Calculated properties

[rVV10] ordered GaTe0.125Se0.875 in P3m1, uniaxially strained by +1.5% along [11-20] (remark: without LO-TO splitting): highest zone-center phonon = 281 cm⁻¹